Simulation summary

Q: What does r2SCAN+rVV10 give for an orthorhombic Ag2Ti2P2S11(001) slab in Pnma (terminated by 2 S over 2 Ag)?
A: The Δz of surface S (positive away from the slab center) is 0.03 Å.

Task: estimate the r2SCAN meta-GGA result for an orthorhombic TaGa2(001) slab in Cmcm (terminated by TaGa2 over TaGa2).
Answer: Δz of surface Ta (positive away from the slab center) -0.11 Å

Task: estimate the r2SCAN meta-GGA result for a cubic La4Ge3(110) slab in I-43d (terminated by a half-occupied layer of La over LaGe).
Answer: Δz of surface La (positive away from the slab center) -0.24 Å

Q: What does r2SCAN meta-GGA give for a stillwellite-type BaBAsO5(10-10) slab (terminated by O over O and BaAs)?
A: The Δz of surface O (positive away from the slab center) is -0.12 Å.

Task: estimate the r2SCAN meta-GGA result for the (10-10) surface of La3AgSiS7 in P63 (ending in half a plane of Ag over S).
Answer: Δz of surface Ag (positive away from the slab center) -0.15 Å

Task: estimate the r2SCAN meta-GGA result for a rhombohedral Ti3O2(10-10) slab in R-3c (terminated by Ti3O2 over Ti3O2).
Answer: Δz of surface Ti (positive away from the slab center) -0.15 Å and Δz of surface O (positive away from the slab center) -0.02 Å

Q: What does r2SCAN meta-GGA give for the (110) surface of byströmite (MgSb2O6) (terminated by 3 O over Mg2Sb4O6)?
A: The Δz of surface O (positive away from the slab center) is 0.07 Å.

Task: estimate the r2SCAN meta-GGA result for the (101) surface of BiTaO4 in Pnna (ending in Bi over O).
Answer: Δz of surface Bi (positive away from the slab center) -0.14 Å

Q: What does r2SCAN meta-GGA give for the (001) surface of Y2MgFeC in P4/mmm (ending in half a plane of MgFe over Y2C)?
A: The Δz of surface Mg (positive away from the slab center) is 0.48 Å and the Δz of surface Fe (positive away from the slab center) is -0.09 Å.

Q: What does r2SCAN meta-GGA give for an orthorhombic Ti3Rh2Pt(110) slab in Cmmm (terminated by a half-occupied layer of Pt over Ti)?
A: The Δz of surface Pt (positive away from the slab center) is -0.22 Å.

Task: estimate the r2SCAN meta-GGA result for an α-Zr2N2S(10-10) slab (terminated by a half-occupied layer of S over ZrN).
Answer: Δz of surface S (positive away from the slab center) 0.41 Å

Q: What does r2SCAN+rVV10 give for a monoclinic C12H6KN4O2S(001) slab in P21/m (terminated by H over H and C)?
A: The Δz of surface H (positive away from the slab center) is -0.05 Å.

Task: estimate the r2SCAN meta-GGA result for a tetragonal CeCuSb2(101) slab in P4/nmm (terminated by Sb over CuSb).
Answer: Δz of surface Sb (positive away from the slab center) -0.03 Å

Task: estimate the r2SCAN meta-GGA result for a tetragonal Sc5ZrZn4(110) slab in P4/mmm (terminated by Sc5ZrZn4 over Sc5ZrZn4).
Answer: Δz of surface Zr (positive away from the slab center) -0.36 Å and Δz of surface Zn (positive away from the slab center) -0.07 Å

Q: What does r2SCAN+rVV10 give for an orthorhombic La2NiSb(100) slab in Pnma (terminated by Sb over La and Ni)?
A: The Δz of surface Sb (positive away from the slab center) is -0.03 Å.

Q: What does r2SCAN meta-GGA give for a monoclinic Ag2AlF6(011) slab in P21/c (terminated by F over AgF, F and AgF2)?
A: The Δz of surface F (positive away from the slab center) is -0.08 Å.